First-principles data

The reaction O-SiH2(NEt2)* + OH → O-SiH(NEt2)(OH)* + H (ligand's substitution by a radical; following O-H* + SiH2(NEt2)2 → O-SiH2(NEt2)* + HNEt2; the grafted Si is bonded to one O of the surface) on α-cristobalite SiO2(101) with 4.9 single silanols per nm² (1.63 nm² cell) was studied in HSE06-D3(BJ)//r²SCAN+rVV10 (remark: not checked against measurements; an electron probably moves on adsorption; the surface has already gained unpaired spins), where its adsorption energy prior to reaction, negative for binding equals -2.18 eV. The etch step F2(g) → F (on a further Ge) + F (on a further Si), with the surface's Si-Ge and Ge-F parted, and Ge-F formed (the first reaction of F2 near the Si-Si back bond of (*Si)SiF3; once the site has reacted with 2 F2) on Si₀.₅Ge₀.₅(100)-(2×1) with one F per dimer atom (near the site: one Si atom starts bonded to Si at 2.34, Si at 2.36, Si at 2.38, Ge at 2.40 Å, 1.22 nm² cell) was studied in RPBE//r²SCAN+rVV10 (remark: not checked against measurements; one random arrangement of the alloy), where its pre-reaction adsorption energy, negative for a bound state equals 0.19 eV and its reaction energy from the separated reactants to the product equals -4.95 eV. Within ωB97M-V//r²SCAN+rVV10, the etch step (*N)2(*NH)SiF + HF(g) → (*N)2SiF2···*NH2 (HF adding across the Si-N back bond (to *NH)) on β-Si₃N₄(0001) terminated with 6.0 NH₂/nm² and 6.0 NH/nm² (A = 1.50 nm² per surface cell) (remark: not checked against measurements) is found to have a pre-reaction adsorption energy, negative for a bound state of -0.66 eV, a reaction energy from the separated reactants to the product of 0.25 eV and an energy change of reaction from isolated reactants to product, best site found of 0.21 eV. Within rev-vdW-DF2//r²SCAN+rVV10, the reaction SiH3(NiPr2) → SiH3* + NiPr2* (dissociative adsorption) on uncovered InAs(110) surface (lateral cell area of 1.57 nm²) (remark: not checked against measurements) is found to have an adsorption energy prior to reaction, negative for binding of -0.62 eV, a reaction energy relative to the separated reactants of 0.09 eV and a product energy referenced to the separated reactants, at the energetically preferred site found of -0.06 eV. Within r²SCAN+rVV10, the reaction GeH3SiH3(g) → GeH2SiH3* + H* (dissociative adsorption) at neighbouring atoms of two dimers in one row (bare Si and bare Si) on otherwise H-covered Si(001) with a (2×1) reconstruction (lateral cell area of 2.36 nm²) (remark: not checked against measurements) is found to have an adsorption energy prior to reaction, negative for binding of -0.42 eV and a reaction energy relative to the separated reactants of -2.75 eV. The reaction NH3(g) → NH2* + H* (dissociative adsorption; NH2 goes to the Ge adatom and H to the Ge rest atom) at an adatom and the nearest rest atom (bare Ge and bare Ge) on adatom-reconstructed clean Ge(111)-2×2 (lateral cell area of 1.66 nm²) was studied in r²SCAN+rVV10 (remark: not checked against measurements), where its adsorption energy prior to reaction, negative for binding equals -0.45 eV and its reaction energy relative to the separated reactants equals -0.52 eV. Within r²SCAN+rVV10, the reaction O-H* + InMe2(dmp) → O-InMe(dmp)* + CH4 (first ligand exchange; dmp = 3-dimethylaminopropyl) on hydroxylated α-Al₂O₃(0001) surface bearing 15.3 bridging OH per nm² (lateral cell size 1.37 nm²) (remark: not checked against measurements; a bond of the adsorbed molecule has already changed) is found to have an adsorption energy prior to reaction (negative values indicate binding) of -1.09 eV. The reaction AlMe2(OiPr) → AlMe(OiPr)* + Me* (dissociative adsorption) on clean a-InGaZnO₄ slab (lateral cell size 1.16 nm²) was studied in rev-vdW-DF2//r²SCAN+rVV10 (remark: not checked against measurements; one patch of a glass that a learned potential made), where its adsorption energy prior to reaction (negative values indicate binding) equals -2.97 eV, its reaction energy relative to the separated reactants equals -2.64 eV and its ΔE from isolated reactants to the product in its lowest-energy configuration found equals -4.15 eV. Within rev-vdW-DF2//r²SCAN+rVV10, the ligand transfer F* + SiCl3(CH3) → Cl* + SiFCl2(CH3), which hands Cl to the added Zr atom (originally bonded to 6 F) on β-ZrF₄(100) plus one ZrF₄ formula unit (A = 1.54 nm² per surface cell) (remark: not checked against measurements) is found to have a pre-reaction adsorption energy, negative for a bound state of -0.42 eV, an overall reaction energy, separated reactants to separated products of 0.01 eV, a reaction energy before product desorption, relative to the separated reactants of -0.56 eV, an E_des(product) of 0.57 eV and an energy of the separated products relative to the separated reactants, in the most stable surface configuration found of -0.17 eV. The ligand transfer O* + SOBr2 → O-SOBr* + Br*, which hands Br to a top Mg atom (originally bonded to 5 O) on bare (100) facet of MgO (A = 1.41 nm² per surface cell) was studied in rev-vdW-DF2//r²SCAN+rVV10 (remark: not checked against measurements), where its pre-reaction adsorption energy, negative for a bound state equals -1.45 eV. Within r²SCAN+rVV10, the ligand transfer O* + Htfac → O-H* + tfac* (tfac = trifluoroacetylacetonate), which hands tfac to a top Ti atom (originally bonded to 5 O) on adsorbate-free rutile-type TiO₂(110) (A = 1.15 nm² per surface cell) (remark: not checked against measurements; sensitive to the slab's thickness) is found to have a pre-reaction adsorption energy, negative for a bound state of -1.50 eV and a reaction energy from the separated reactants to the product of -2.20 eV. The reaction Si2H6(g) → SiH3* + SiH3* (dissociative adsorption; SiH3 goes to the Ge atom and SiH3 to the Sn atom) at neighbouring atoms of two dimers in one row (bare Ge and bare Sn) on otherwise H-covered Ge(001) with a (2×1) reconstruction (lateral cell area of 2.56 nm²) was studied in RPBE//r²SCAN+rVV10 (remark: not checked against measurements), where its adsorption energy prior to reaction, negative for binding equals 0.23 eV and its reaction energy relative to the separated reactants equals -1.06 eV. Within RPBE//r²SCAN+rVV10, the ligand transfer F* + SiCl3(CH3) → Cl* + SiFCl2(CH3), which hands Cl to a top Sc atom (originally bonded to 5 F) on ScF₃(100) slab at its fivefold-coordinated site (A = 1.62 nm² per surface cell) (remark: not checked against measurements) is found to have a pre-reaction adsorption energy, negative for a bound state of 0.16 eV, an overall reaction energy, separated reactants to separated products of -0.12 eV, a reaction energy before product desorption, relative to the separated reactants of 0.32 eV and an E_des(product) of -0.45 eV. Within HSE06-D3(BJ)//r²SCAN+rVV10, the reaction O-AlEt2* + H2O → O-AlEt(OH)* + C2H6 (co-reactant's ligand exchange; following O-H* + AlEt3 → O-AlEt2* + C2H6; the grafted Al is bonded to one O and one OH of the surface) on hydroxylated monoclinic HfO2(-111), with 2.3 terminal OH and 2.3 bridging OH per nm² (1.31 nm² cell) (remark: not checked against measurements) is found to have an adsorption energy prior to reaction (negative values indicate binding) of -1.34 eV, an overall reaction energy ΔE (isolated reactants → isolated products) of -2.07 eV, a reaction energy ΔE at the best site sampled, with reactants and products at infinite separation of -2.14 eV, a ΔE (separated reactants → adsorbed products, before desorption) of -2.49 eV and a ΔE_des (gaseous product) of 0.42 eV. Within RPBE//r²SCAN+rVV10, the reaction O-H* + InMe3 → O-InMe2* + CH4 (first ligand exchange) on hydroxylated rutile SnO2(110), with 4.7 terminal OH and 4.7 bridging OH per nm² (1.29 nm² cell) (remark: not checked against measurements; sensitive to the slab's thickness) is found to have an adsorption energy prior to reaction, negative for binding of 0.16 eV. Within HSE06-D3(BJ)//r²SCAN+rVV10, the reaction O-H* + WF6 → O-WF5* + HF (first ligand exchange) on hydroxyl-terminated β-Ga₂O₃(010), 5.8 terminal OH and 5.8 bridging OH per nm² (lateral cell area of 1.37 nm²) (remark: not checked against measurements; a more strongly bound state lies off this path) is found to have an adsorption energy prior to reaction, negative for binding of -1.02 eV. Within rev-vdW-DF2//r²SCAN+rVV10, the etch step CCl4(g) → CCl3 (on 1 Ir) + Cl (on 1 Ir), where the CCl3 is held only through its Cl, with no bond from its C to the surface (CCl4 breaking its C-Cl bond) on bare (110) facet of IrO₂ (A = 1.20 nm² per surface cell) (remark: not checked against measurements) is found to have a pre-reaction adsorption energy, negative for a bound state of -1.63 eV. The reaction PH3(g) → PH2* + H* (dissociative adsorption; PH2 goes to the In rest atom and H to the In adatom) at an adatom and the nearest rest atom (bare In and bare In) on clean InN(0001)-(2×2) with In adatoms (lateral cell area of 1.30 nm²) was studied in RPBE//r²SCAN+rVV10 (remark: not checked against measurements; its electronic state is in doubt; the surface has already gained unpaired spins), where its adsorption energy prior to reaction, negative for binding equals -0.28 eV. The reaction O-H* + AlMe2(OiPr) → O-AlMe(OiPr)* + CH4 (first ligand exchange) on hydroxylated monoclinic ZrO2(-111), with 2.3 terminal OH, 2.3 bridging OH and 2.3 H2O per nm² (1.33 nm² cell) was studied in rev-vdW-DF2//r²SCAN+rVV10 (remark: not checked against measurements; other bonds change too), where its adsorption energy prior to reaction, negative for binding equals -2.08 eV. Within RPBE//r²SCAN+rVV10, the reaction WCl5 → WCl4* + Cl* (dissociative adsorption) on pristine Al(111) surface (lateral cell area of 1.10 nm²) (remark: not checked against measurements) is found to have an adsorption energy prior to reaction, negative for binding of -1.33 eV, a reaction energy relative to the separated reactants of -1.63 eV and a product energy referenced to the separated reactants, at the energetically preferred site found of -1.89 eV. Within r²SCAN+rVV10, the reaction H(g) + F* → HF(g) (abstraction by a radical) at a surface Si atom at a step's edge on 4H-SiC(0001̄) with bilayer-height steps and H termination away from the reaction site (adjacent Si-H group, surface supercell of 2.62 nm²) (remark: not checked against measurements) is found to have an adsorption energy prior to reaction, negative for binding of -0.08 eV, a reaction energy ΔE, separated reactants → adsorbed products (before desorption) of 0.30 eV and an energy required to desorb the gaseous product of 0.44 eV. Within r²SCAN+rVV10, the reaction AsH3(g) → AsH2* + H* (dissociative adsorption; AsH2 goes to the Ga atom and H to the As atom) at two bonded surface atoms (bare Ga and bare As) on GaAs (110) (clean surface, in-plane strain −1.5%) (lateral cell area of 1.31 nm²) (remark: not checked against measurements) is found to have an adsorption energy prior to reaction, negative for binding of -0.65 eV, a reaction energy relative to the separated reactants of -0.15 eV and a product energy referenced to the separated reactants, at the energetically preferred site found of -0.73 eV.